| Crystal | Symmetry | System | Functional | Energy relative to the R-3m order with 29% unlike pairs [meV/atom] |
|---|---|---|---|---|
| Pb7S4Se3 | R-3m | R-3m site ordering, fraction of unlike pairs = 14% | PBE | 0.151 |